crystal & space group & theory & remark & transverse speed of sound in a polycrystal [km/s] & elastic Debye temperature [K] \\
\hline
Mg$_3$CdB$_8$ & P6/mmm & GGA-PBEsol & - & 5.166 & 795.7 \\
Cs4KNaAt6 & C2/m & PET-MAD-S 1.6 (machine-learned potential) & doubtful: it relaxed to a cell whose proportions differ from the given one's by over 8% & 0.953 & 82.97 \\
MgZnSi2P4 & I-4 & PET-MAD-S 1.6+D3(BJ) (machine-learned potential) & - & 3.946 & 484.2 \\
BaRaPb$_2$F$_8$ & P4/mmm & PBE0-1/3+SOC & - & 1.889 & 236.6 \\